DFT results

Formula & Case & Theory & Remark & Length of the newly formed H-Si bond in the product [Å] \\
\hline
otherwise clean Si(001)-2×1 under +1.5% in-plane strain & reaction SiH2Cl* → SiHCl* + H* (decomposition of an adsorbed fragment; the group's H moves to a surface Si atom that is two bonds from its site) at the two atoms of one dimer (Si-SiH2Cl and Si-Cl), 2.44 nm² surface cell & r²SCAN+rVV10 & a bare dimer is flat rather than buckled in some state; a ligand bridges two atoms, which the equation doesn't show; a state may be no true minimum; its electronic state is in doubt; on this stretched face a flat dimer may be lower; the reference surface relaxed to a lower form & 1.49 \\